Calculated properties

With r2SCAN, we obtain for monoclinic Hf₄Nb₂Ga₃C₃ in C2/c a calculated fundamental gap including spin–orbit effects of 0.00 eV. With r2SCAN+U, we obtain for triclinic GdCu(SeO₃)₂Cl in P1̄ a n(Gd 5d) per atom summed over filled states of 1.1, an occupied Gd 5d band centre relative to the VBM of -3.14 eV, a n(Gd 4f) per atom summed over filled states of 7.1, an occupied Gd 4f band centre relative to the VBM of -2.93 eV, a n(Cu 3d) per atom summed over filled states of 9.2 and an occupied Cu 3d band centre relative to the VBM of -3.16 eV.